DFT results

| Compound | System | Method | Remark | Quadrupole coupling C_Q of ⁶⁷Zn [MHz] | Field-gradient asymmetry η |
|---|---|---|---|---|---|
| InGaZnO4 quenched into the amorphous state at 270 K ps⁻¹ | Zn atom (bonded to 4 O; 2.27 Å from the defect) at an O vacancy (charge +2; the missing O was bonded to 1 In and 2 Zn; nearest metals Zn at 1.9 Å, Zn at 2.3 Å, In at 2.4 Å, Zn at 3.3 Å and In at 3.3 Å) | r²SCAN | such values missed their lab check; a learned potential made the glass | -41.0 | 0.64 |